formula  symmetry  method  remark  calculated band gap [eV]  experimental value
CdIn2Se4  P4122  HSE06 hybrid DFT  -  0.45  CdIn2Se4 (α, P-42m): band gap = 1.55 eV (indirect, photoconductivity)
B6 Cu1 Na5 Nd4 O18  #8  r2SCAN meta-GGA  4f levels left out  3.18  -
ordered Cs0.5Rb0.5GdO2  #187  r2SCAN meta-GGA  -  3.42  -
Cs3 Sb1 Se4  #62  HSE06+D3  -  2.65  -